First-principles data

Sc2FeAg in P4/mmm, (110) surface, 4.4 Å film by rMS-RPBEl (remark: doubtful: it includes the strain energy of another functional's geometry) -> surface energy 1.33 J/m²
monoclinic La₈RuIrPt₂ in #10, neutral lanthanum vacancy (next to 1 Ir and 2 Pt), 24-atom cell, from the pure elements by HSE06 hybrid DFT (remark: doubtful: it includes the strain energy of another functional's geometry) -> formation energy 2.46 eV
monoclinic CdBe₂SeS₂ in #9 by PET-OMAD-S (machine-learned potential) -> volume 17.9 Å³ per atom
orthorhombic NiBiTe(1 1 0) surface in #31, 12.7 Å film by DFT (PBEsol) -> density of states within about 0.2 eV of the Fermi level 0.584 states/eV per atom
tetragonal ordered In₀.₅Ga₀.₅S in #140, cadmium substituting for gallium, 1 in 8 by r2SCAN meta-GGA -> density of states within about 0.4 eV of the Fermi level 0.194 states/eV per atom
monoclinic ordered Hf₀.₄Zr₀.₂Ti₀.₄S₂ in #12, sheet, 1 layer by HSE06+D3(BJ) -> theoretical band gap 1.41 eV
tetragonal YMn₄Al₈ in #139 by DFT (PBEsol) -> density of states within about 0.4 eV of the Fermi level 0.690 states/eV per atom
tetragonal Ti₃MoGa₂(1 1 0) surface in #123, 11.3 Å film by WC -> work function 4.50 eV